{"compound": "Gd8Fe8Br3", "space_group": "P3m1", "method": "r²SCAN+rVV10", "formation energy per atom [eV/atom]": -0.38}
{"compound": "sodium lanthanum titanate", "space_group": "R32", "method": "r²SCAN+rVV10", "formation energy per atom [eV/atom]": -3.37}
{"compound": "LiFeScSe3", "space_group": "P6322", "method": "r²SCAN+rVV10", "formation energy per atom [eV/atom]": -1.29}
{"compound": "BaFe2Te2Se", "space_group": "Amm2", "method": "DFT-r2SCAN", "formation energy per atom [eV/atom]": -0.88}
{"compound": "RbAuF2", "space_group": "P4/mmm", "method": "DFT-r2SCAN", "formation energy per atom [eV/atom]": -1.86}
{"compound": "Cs2Ni(PO4)(OH)", "space_group": "P21/m", "method": "DFT-r2SCAN", "formation energy per atom [eV/atom]": -1.94}
{"compound": "barium dihydride", "space_group": "P42/mnm", "method": "DFT-r2SCAN", "formation energy per atom [eV/atom]": -0.46, "measured": "BaH2 (Pnma): formation enthalpy = -179 kJ/mol (298 K)"}
{"compound": "Sc2Hf2ZrPt5", "space_group": "Cmcm", "method": "DFT-r2SCAN", "formation energy per atom [eV/atom]": -1.24}
{"compound": "LuBiO3", "space_group": "R3c", "method": "r²SCAN+rVV10", "formation energy per atom [eV/atom]": -2.59}
{"compound": "Mg(HSO4)2", "space_group": "P21/c", "method": "HSE06+D3", "formation energy per atom [eV/atom]": -1.63}
{"compound": "ordered Cs1.5Li1.5As", "space_group": "P-3m1", "method": "DFT-r2SCAN", "formation energy per atom [eV/atom]": -0.52}
{"compound": "Na2PdH4", "space_group": "I4/mmm", "method": "DFT-r2SCAN", "formation energy per atom [eV/atom]": -0.32}
{"compound": "Re4BC", "space_group": "P-6m2", "method": "DFT-r2SCAN", "formation energy per atom [eV/atom]": -0.17}
{"compound": "cesium hexachloroantimonate(V)", "space_group": "R-3m", "method": "r²SCAN+rVV10", "formation energy per atom [eV/atom]": -1.37}
{"compound": "Eu2O2Br", "space_group": "P-3m1", "method": "DFT-r2SCAN", "formation energy per atom [eV/atom]": -3.05}
{"compound": "Pt6S5Br2", "space_group": "Amm2", "method": "HSE06+D3", "formation energy per atom [eV/atom]": -0.50}
{"compound": "Li4ZrNbN4", "space_group": "P2/m", "method": "DFT-r2SCAN", "formation energy per atom [eV/atom]": -1.12}
{"compound": "δ-V2O5", "space_group": "C2/c", "method": "PBE+U", "formation energy per atom [eV/atom]": -2.26, "measured": "V2O5 (Pmmn): formation enthalpy = -2.31 eV/atom (298 K)"}
{"compound": "GaVMoO7", "space_group": "Pm", "method": "DFT-PBE", "formation energy per atom [eV/atom]": -2.00}
{"compound": "AgAuP3", "space_group": "C2/m", "method": "DFT-r2SCAN", "formation energy per atom [eV/atom]": -0.11}
{"compound": "CsFeRuAs2", "space_group": "P4/nmm", "method": "DFT-PBE", "formation energy per atom [eV/atom]": -0.34}
{"compound": "Sr2LaOsO6", "space_group": "P-1", "method": "DFT-r2SCAN", "formation energy per atom [eV/atom]": -2.65}
{"compound": "BiMgO2I", "space_group": "P4mm", "method": "DFT-PBE", "formation energy per atom [eV/atom]": -1.58}
{"compound": "thallium bismuth diselenide", "space_group": "P-3m1", "method": "r²SCAN+rVV10", "formation energy per atom [eV/atom]": -0.44}
{"compound": "CmPS", "space_group": "Pnma", "method": "r²SCAN+rVV10", "formation energy per atom [eV/atom]": -1.71}
{"compound": "CaSn(OH)6", "space_group": "R3", "method": "r²SCAN+rVV10", "formation energy per atom [eV/atom]": -1.60}
{"compound": "Ni6SiO8", "space_group": "Fm-3m", "method": "r²SCAN+U", "formation energy per atom [eV/atom]": -1.60}
{"compound": "BaLa2Zn3Sn3", "space_group": "P63/mmc", "method": "DFT-r2SCAN", "formation energy per atom [eV/atom]": -0.70}
{"compound": "Li2Fe4O7", "space_group": "C2", "method": "r²SCAN+U", "formation energy per atom [eV/atom]": -1.77}
{"compound": "PbMn2O3(CO3)", "space_group": "P-1", "method": "r²SCAN+rVV10", "formation energy per atom [eV/atom]": -1.76}
{"compound": "Rb2HfS3", "space_group": "C2/m", "method": "r²SCAN+rVV10", "formation energy per atom [eV/atom]": -1.63}
{"compound": "CaNi3ZnGe", "space_group": "P-62m", "method": "DFT-r2SCAN", "formation energy per atom [eV/atom]": -0.36}